Q: What does r2SCAN+rVV10 give for CuTaF8 (P2_1/m, no. 11)?
A: The density ρ is 4.62 g/cm^3, the E_hull (compound itself excluded from the hull) is 66 meV per atom and the cohesive energy per atom is 4.66 eV/atom.

Q: What does r²SCAN give for VZnC (C2/m, no. 12)?
A: The density ρ is 6.49 g/cm^3, the E_hull (compound itself excluded from the hull) is 85 meV per atom, the cohesive energy per atom is 4.91 eV/atom and the DOS at the Fermi level is 0.43 per eV per atom.

Task: estimate the r2SCAN+rVV10 result for Sr2TaP2 (Pnma, no. 62).
Answer: density ρ 5.38 g/cm^3, E_hull (compound itself excluded from the hull) 99 meV per atom, cohesive energy per atom 4.92 eV/atom and DOS at the Fermi level 0.13 per eV per atom

Task: estimate the r²SCAN result for Si3N4 (Pmn21) (no spin).
Answer: density ρ 3.22 g/cm^3 and cohesive energy per atom 5.89 eV/atom
Experimentally, Si3N4 (amorphous) has a density of 3.1 g/cm³. Experimentally, Si3N4 (hexagonal) has a cohesive energy of 5.93 eV per atom (atomization energy from thermochemical data at 298 K).